Simulation summary

[PBEsol] TiIrRhPt in Pmmm, No. 47: lowest Γ-point phonon frequency excluding acoustic modes (imaginary reported as negative) = 126.0 cm⁻¹
[r2SCAN] RbNaCdF₆ in P312, No. 149, [112̄0], [0001] shear strain component = +4.5%: lowest Γ-point phonon frequency excluding acoustic modes (imaginary reported as negative) = 34.50 cm⁻¹
[PET-OMat-S (machine-learned potential)] RuPt₃Ni₂ in P3m1, No. 156: lowest Γ-point phonon frequency excluding acoustic modes (imaginary reported as negative) = 30.38 cm⁻¹
[HSE12] hexagonal close-packed Ni, [11̄00], [112̄0] shear strain component = +1.5%: lowest Γ-point phonon frequency excluding acoustic modes (imaginary reported as negative) = 130.6 cm⁻¹
[LDA] MoP₂ in Cmc2₁, No. 36: lowest Γ-point phonon frequency excluding acoustic modes (imaginary reported as negative) = 221.5 cm⁻¹
[rVV10] Al₂N in R3̄m, No. 166: lowest Γ-point phonon frequency excluding acoustic modes (imaginary reported as negative) = 81.27 cm⁻¹
[PBEsol] Au₅In in C2/m, No. 12: lowest Γ-point phonon frequency excluding acoustic modes (imaginary reported as negative) = 44.38 cm⁻¹
[SevenNet-l3i5 (machine-learned potential)] YAuInAl₄ in P4/mmm, No. 123: lowest Γ-point phonon frequency excluding acoustic modes (imaginary reported as negative) = 29.03 cm⁻¹
[HSE06] monoclinic Cu₂SiS₃ in Cc, No. 9, [010], [100] shear strain component = +5.4%: lowest Γ-point phonon frequency excluding acoustic modes (imaginary reported as negative) = 62.92 cm⁻¹
[PBEsol] CdZn4S3Te2 in Imm2: lowest Γ-point phonon frequency excluding acoustic modes (imaginary reported as negative) = 35.78 cm⁻¹
[r2SCAN+D3(BJ)] As₂Sb₂S₃Se₃ in R3m, No. 160: lowest Γ-point phonon frequency excluding acoustic modes (imaginary reported as negative) = -62.14 cm⁻¹
[r2SCAN] LiNbO3-type ZnTiO₃: lowest Γ-point phonon frequency excluding acoustic modes (imaginary reported as negative) = 127.1 cm⁻¹, lattice thermal conductivity at 300 K, averaged over x, y and z = 5.411 W/mK, lattice thermal conductivity κ_⊥ (normal to c) at 300 K = 5.224 W/mK, lattice thermal conductivity parallel to c (300 K) = 5.785 W/mK, isotopically pure lattice thermal conductivity κ_pure at 300 K, averaged over x, y and z = 5.452 W/mK
[PBEsol] Ir₂Cu₂Ag in C2/m, No. 12 (remark: doubtful: it relaxed to a cell whose proportions differ from the given one's by over 8%): lowest Γ-point phonon frequency excluding acoustic modes (imaginary reported as negative) = 53.27 cm⁻¹
[SevenNet-0 (machine-learned potential)] BaSr₂GaO in P4/mmm, No. 123: lowest Γ-point phonon frequency excluding acoustic modes (imaginary reported as negative) = 53.68 cm⁻¹
[MACE-MPA-0 (machine-learned potential)] Li₂BaCaAs₂ in P3̄m1, No. 164: lowest Γ-point phonon frequency excluding acoustic modes (imaginary reported as negative) = 72.88 cm⁻¹
[r2SCAN+D3(BJ)] Rb2Pd3Se4 in Fmmm: lowest Γ-point phonon frequency excluding acoustic modes (imaginary reported as negative) = 60.89 cm⁻¹
[PET-OMat-S (machine-learned potential)] Al₅N₄P in I4̄m2, No. 119: lowest Γ-point phonon frequency excluding acoustic modes (imaginary reported as negative) = 140.6 cm⁻¹
[r2SCAN] Mg₆Tl₂N in Fm3̄m, No. 225: lowest Γ-point phonon frequency excluding acoustic modes (imaginary reported as negative) = 64.85 cm⁻¹
[HSE06] hexagonal diamond Si in P6₃/mmc, No. 194, [11̄00], [0001] shear strain component = +4.5%: lowest Γ-point phonon frequency excluding acoustic modes (imaginary reported as negative) = 107.7 cm⁻¹
[LDA] Mg₄NiRh in Cmmm, No. 65: lowest Γ-point phonon frequency excluding acoustic modes (imaginary reported as negative) = 133.4 cm⁻¹
[PBEsol] ZnHgSe2 in Cm: lowest Γ-point phonon frequency excluding acoustic modes (imaginary reported as negative) = 19.32 cm⁻¹
[r2SCAN] Ca2CdTe2S in Immm, on the lattice of Ca2MgTe2S: lowest Γ-point phonon frequency excluding acoustic modes (imaginary reported as negative) = -76.63 cm⁻¹, mean high-frequency relative permittivity = 6.745, zero-frequency electronic refractive index (directional average) = 2.597
[PBEsol] Al₃As₂Sb in P3m1, No. 156, biaxial ε_∥ = +2%, (0001) plane: lowest Γ-point phonon frequency excluding acoustic modes (imaginary reported as negative) = 51.82 cm⁻¹, lattice thermal conductivity at 300 K, averaged over x, y and z = 32.56 W/mK, lattice thermal conductivity κ_⊥ (normal to c) at 300 K = 37.19 W/mK, lattice thermal conductivity parallel to c (300 K) = 23.30 W/mK, isotopically pure lattice thermal conductivity κ_pure at 300 K, averaged over x, y and z = 32.92 W/mK
[HSE06] ScRhGaAl4 in P4/mmm: lowest Γ-point phonon frequency excluding acoustic modes (imaginary reported as negative) = 132.8 cm⁻¹